Calculated properties

In6Pd4La (space group I-42m, No. 121) | r2SCAN | ε′(633 nm) -2.9 | imaginary part of the dielectric constant at a wavelength of 633 nm 27
InZn3Au5 (space group P6_3/mcm, No. 193) | r2SCAN | ε′(633 nm) -19 | imaginary part of the dielectric constant at a wavelength of 633 nm 16
Ti4ZnGaN2 (space group P-6m2) | r2SCAN | ε′(633 nm) 1.4 | imaginary part of the dielectric constant at a wavelength of 633 nm 19
CuZrSiAs (space group P4/nmm, No. 129) | r2SCAN | ε′(633 nm) 8.0 | imaginary part of the dielectric constant at a wavelength of 633 nm 19
MgLaGeSi (space group I4_1/amd, No. 141) | r2SCAN | ε′(633 nm) 5.5 | imaginary part of the dielectric constant at a wavelength of 633 nm 21
Pt2Mg3La (space group Immm, No. 71) | r2SCAN | ε′(633 nm) -7.7 | imaginary part of the dielectric constant at a wavelength of 633 nm 12
Rh5Mg3Si6 (space group Pmmn, No. 59) | r2SCAN | ε′(633 nm) -3.1 | imaginary part of the dielectric constant at a wavelength of 633 nm 15
IrSc2Si (space group Amm2, No. 38) | r2SCAN | ε′(633 nm) -10 | imaginary part of the dielectric constant at a wavelength of 633 nm 21